[HSE06 hybrid DFT] O vacancy with 2 added H atoms near the amorphous Al2O3/amorphous In3GaZn2O8 interface, 0.4 Å into the a-Al2O3 from interface 2 (remark: one site in one model; shallow levels aren't counted; the passivant doesn't stay bonded at the defect; the defect moves or rebonds away from this site; includes a wider rearrangement of the stack; its depth differs with its charge): stable charge with the Fermi level at the VBM of amorphous In3GaZn2O8 = 4 e, stable charge with the Fermi level at the CBM of amorphous In3GaZn2O8 = 2 e
[HISS] O vacancy with 2 added H atoms near the amorphous HfO2/amorphous In3GaZn2O8 interface, 0.1 Å into the a-HfO2 from interface 1 (remark: one site in one model; shallow levels aren't counted; the passivant doesn't stay bonded at the defect; a nearby site is lower; a lower state of another sort isn't counted): stable charge with the Fermi level at the VBM of amorphous In3GaZn2O8 = 4 e, stable charge with the Fermi level at the CBM of amorphous In3GaZn2O8 = 2 e